Simulation summary

gaseous CH3CCH was studied in PBE0-D3(BJ), where its μ equals 0.85 D, its HOMO level equals -7.73 eV, its computed E_LUMO − E_HOMO equals 7.61 eV, its vibrational zero-point energy equals 146.5 kJ mol⁻¹ and its S°(298 K) equals 247 J/(mol K).
the reaction MoOCl4(g) + 2 SiH(CH3)3(g) → Mo(s) + 2 SiCl2(g) + CO(g) + 5/2 H2(g) + 5 CH3(g) was studied in RPBE//rev-vdW-DF2 (remark: this method missed its lab check, putting depositions too far uphill), where its reaction energy without zero-point or thermal corrections equals 13.13 eV, its Gibbs reaction energy at 200 °C, all gases at 1 bar each equals 6.88 eV, its Gibbs reaction energy at 300 °C, all gases at 1 bar each equals 5.78 eV and its Gibbs reaction energy at 400 °C, all gases at 1 bar each equals 4.69 eV.
Within LAK on r2SCAN geometries, an O atom (bonded to 2 In, 1 Ga and 1 Zn at 2.02 to 2.22 Å) in amorphous indium gallium zinc oxide with an atomic ratio of In:Ga:Zn = 2:1:1 (defect-free, quenched sample 4) (remark: such values missed their lab check; a learned potential made the glass) is found to have a ¹⁷O quadrupole coupling constant (C_Q) of -1.02 MHz.
Within PBE0-D3(BJ)//ωB97X-D3(BJ), the gas-phase dissociation In(OMe)2 → In(OMe) + OCH3 (remark: not checked against measurements) is found to have a bond dissociation energy D_0 of 1.05 eV.